Simulation summary

Formula	Case	Theory	Remark	Rh 3d5/2 binding energy (referenced to the Fermi level, calibrated to one measured line) [eV]	EB(Rh 3d5/2) − EB(substrate Rh 3d5/2) [eV]
Rh(111) (clean surface)	surface Rh atom (bonded to 9 Rh, and to In of the adsorbate; level with the adsorbate-free surface's top heavy atom; one of 3 alike) beside reacted InMe3 (split into CH3In (on Rh) and 2 × CH3 (on Rh)), coverage 1.01 per nm²	PBEsol ΔSCF on r2SCAN+rVV10 geometries	its lab check passed, but had no case like this; other products may be lower	306.83	-0.39